Simulation summary

compound & space group & method & result \\
\hline
Ag2Ga3 & P-3m1 & MACE-MPA-0 (machine-learned potential) & C44 4.14 GPa; Voigt-Reuss-Hill Poisson ratio ν_VRH 0.459; polycrystalline longitudinal sound velocity 2.998 km/s; transverse sound velocity v_t of the polycrystalline aggregate 0.825 km/s; Debye temperature from elastic constants 103.8 K \\
ScZn3GaS6 & R3m & PBEsol & C44 23.29 GPa; Voigt-Reuss-Hill Poisson ratio ν_VRH 0.326; polycrystalline longitudinal sound velocity 5.311 km/s; transverse sound velocity v_t of the polycrystalline aggregate 2.697 km/s; Debye temperature from elastic constants 332.7 K \\
Al-Zr-Zn compound Al₂Zr₂Zn & I4/mmm & PET-MAD-S 1.6 (machine-learned potential) & C44 91.74 GPa; Voigt-Reuss-Hill Poisson ratio ν_VRH 0.300; polycrystalline longitudinal sound velocity 5.473 km/s; transverse sound velocity v_t of the polycrystalline aggregate 2.924 km/s; Debye temperature from elastic constants 370.4 K \\
copper cadmium gallium selenide CuCd₂GaSe₄ & I4̄ & PBEsol & C44 29.96 GPa; Voigt-Reuss-Hill Poisson ratio ν_VRH 0.343; polycrystalline longitudinal sound velocity 3.945 km/s; transverse sound velocity v_t of the polycrystalline aggregate 1.930 km/s; Debye temperature from elastic constants 222.0 K \\
Sr-Au-Al compound SrAuAl₃ & I4mm & PET-OMAD-S (machine-learned potential) & C44 44.82 GPa; Voigt-Reuss-Hill Poisson ratio ν_VRH 0.283; polycrystalline longitudinal sound velocity 4.420 km/s; transverse sound velocity v_t of the polycrystalline aggregate 2.429 km/s; Debye temperature from elastic constants 292.4 K \\
PbCaS2 & R-3m & MACE-MPA-0 (machine-learned potential) & C44 41.50 GPa; Voigt-Reuss-Hill Poisson ratio ν_VRH 0.252; polycrystalline longitudinal sound velocity 4.363 km/s; transverse sound velocity v_t of the polycrystalline aggregate 2.514 km/s; Debye temperature from elastic constants 282.9 K \\
Ir-Cu-Ga compound IrCu₂Ga & P4/mmm & MACE-MPA-0 (machine-learned potential) & C44 86.91 GPa; Voigt-Reuss-Hill Poisson ratio ν_VRH 0.359; polycrystalline longitudinal sound velocity 4.620 km/s; transverse sound velocity v_t of the polycrystalline aggregate 2.167 km/s; Debye temperature from elastic constants 307.3 K \\
Y-Ru-Mg compound Y₂RuMg & P4/mmm & MACE-MPA-0 (machine-learned potential) & C44 33.93 GPa; Voigt-Reuss-Hill Poisson ratio ν_VRH 0.237; polycrystalline longitudinal sound velocity 3.811 km/s; transverse sound velocity v_t of the polycrystalline aggregate 2.237 km/s; Debye temperature from elastic constants 255.6 K \\
mercury cadmium sulfide Hg₄CdS₅ & R3m & PET-MAD-S 1.6 (machine-learned potential) & C44 10.36 GPa; Voigt-Reuss-Hill Poisson ratio ν_VRH 0.397; polycrystalline longitudinal sound velocity 3.223 km/s; transverse sound velocity v_t of the polycrystalline aggregate 1.331 km/s; Debye temperature from elastic constants 151.3 K \\
rubidium lithium telluride RbLiTe & P6̄m2 & PET-OMat-S+D3(BJ) (machine-learned potential) & C44 10.61 GPa; Voigt-Reuss-Hill Poisson ratio ν_VRH 0.229; polycrystalline longitudinal sound velocity 3.125 km/s; transverse sound velocity v_t of the polycrystalline aggregate 1.854 km/s; Debye temperature from elastic constants 190.9 K \\
Y-Au-Ag compound YAu₄Ag₂ & I4/mmm & PET-MAD-S 1.6 (machine-learned potential) & C44 15.51 GPa; Voigt-Reuss-Hill Poisson ratio ν_VRH 0.392; polycrystalline longitudinal sound velocity 3.277 km/s; transverse sound velocity v_t of the polycrystalline aggregate 1.379 km/s; Debye temperature from elastic constants 172.6 K \\
Cs₂Zn₂AsSb & P6̄m2 & PBEsol & C44 12.74 GPa; Voigt-Reuss-Hill Poisson ratio ν_VRH 0.246; polycrystalline longitudinal sound velocity 3.243 km/s; transverse sound velocity v_t of the polycrystalline aggregate 1.883 km/s; Debye temperature from elastic constants 194.2 K \\
Ta-Co-Al compound Ta₂CoAl₃ & R3̄m & MACE-MPA-0 (machine-learned potential) & C44 104.0 GPa; Voigt-Reuss-Hill Poisson ratio ν_VRH 0.259; polycrystalline longitudinal sound velocity 5.812 km/s; transverse sound velocity v_t of the polycrystalline aggregate 3.313 km/s; Debye temperature from elastic constants 446.4 K \\
ZnAl3 & P-6m2 & PET-OMAD-S (machine-learned potential) & C44 2.91 GPa; Voigt-Reuss-Hill Poisson ratio ν_VRH 0.435; polycrystalline longitudinal sound velocity 4.913 km/s; transverse sound velocity v_t of the polycrystalline aggregate 1.669 km/s; Debye temperature from elastic constants 224.8 K \\
Cs₂FeGeTe₄ & I4̄2m & PBEsol & C44 7.52 GPa; max. Γ phonon freq. (computed cell) 243.6 cm-1; maximum spin magnetic moment on a single atom 3.244 Bohr magnetons; Voigt-Reuss-Hill Poisson ratio ν_VRH 0.292; polycrystalline longitudinal sound velocity 2.389 km/s; transverse sound velocity v_t of the polycrystalline aggregate 1.294 km/s \\
Ta-Cu compound Ta₂Cu & I4/mcm & EAM (force field) & C44 51.61 GPa; Voigt-Reuss-Hill Poisson ratio ν_VRH 0.358; polycrystalline longitudinal sound velocity 3.840 km/s; transverse sound velocity v_t of the polycrystalline aggregate 1.806 km/s; Debye temperature from elastic constants 241.0 K \\
Hf-Ti-Zn compound HfTiZn₂ & P4mm & PET-MAD-S 1.6 (machine-learned potential) & C44 78.06 GPa; Voigt-Reuss-Hill Poisson ratio ν_VRH 0.269; polycrystalline longitudinal sound velocity 4.326 km/s; transverse sound velocity v_t of the polycrystalline aggregate 2.434 km/s; Debye temperature from elastic constants 314.7 K \\
hafnium molybdenum boride HfMoB₄ & P6/mmm & PET-OMAD-S (machine-learned potential) & C44 214.7 GPa; Voigt-Reuss-Hill Poisson ratio ν_VRH 0.211; polycrystalline longitudinal sound velocity 7.238 km/s; transverse sound velocity v_t of the polycrystalline aggregate 4.382 km/s; Debye temperature from elastic constants 690.4 K \\
Ti₄InN₂S & P6̄m2 & SevenNet-l3i5 (machine-learned potential) & C44 60.74 GPa; Voigt-Reuss-Hill Poisson ratio ν_VRH 0.312; polycrystalline longitudinal sound velocity 6.819 km/s; transverse sound velocity v_t of the polycrystalline aggregate 3.567 km/s; Debye temperature from elastic constants 499.6 K \\
magnesium mercury sulfide MgHgS₂ & I4̄2d & PET-OMat-S (machine-learned potential) & C44 25.98 GPa; Voigt-Reuss-Hill Poisson ratio ν_VRH 0.347; polycrystalline longitudinal sound velocity 3.981 km/s; transverse sound velocity v_t of the polycrystalline aggregate 1.927 km/s; Debye temperature from elastic constants 220.8 K \\
GaAl2As2Bi & I-4m2 & PET-MAD-S 1.6 (machine-learned potential) & C44 45.77 GPa; Voigt-Reuss-Hill Poisson ratio ν_VRH 0.252; polycrystalline longitudinal sound velocity 4.471 km/s; transverse sound velocity v_t of the polycrystalline aggregate 2.574 km/s; Debye temperature from elastic constants 288.2 K \\
InGaTe & P3m1 & PET-OMAD-S (machine-learned potential) & C44 31.16 GPa; Voigt-Reuss-Hill Poisson ratio ν_VRH 0.281; polycrystalline longitudinal sound velocity 2.941 km/s; transverse sound velocity v_t of the polycrystalline aggregate 1.624 km/s; Debye temperature from elastic constants 180.9 K \\
copper thallium aluminum telluride Cu₂TlAlTe₄ & I4̄2m & PBEsol & C44 27.97 GPa; Voigt-Reuss-Hill Poisson ratio ν_VRH 0.324; polycrystalline longitudinal sound velocity 3.527 km/s; transverse sound velocity v_t of the polycrystalline aggregate 1.799 km/s; Debye temperature from elastic constants 196.1 K \\
NbSi₂C₃ & P6₃mc & MACE-MPA-0 (machine-learned potential) & C44 60.06 GPa; Voigt-Reuss-Hill Poisson ratio ν_VRH 0.288; polycrystalline longitudinal sound velocity 7.661 km/s; transverse sound velocity v_t of the polycrystalline aggregate 4.182 km/s; Debye temperature from elastic constants 609.2 K \\